Computed values

rock-salt LuBi (001), 9.2 Å slab; PBEsol; mean nearest-neighbour distance: 3.011 Å; distance between the top and bottom atomic planes of the slab: 6.400 Å; shortest interatomic contact: 2.951 Å